Calculated properties

Compound; Symmetry; Method; Lattice constant a [Å]; Lattice constant c [Å]
Ga5AlAs6; P3m1, #156; DFT-PBEsol; 4.026; 19.68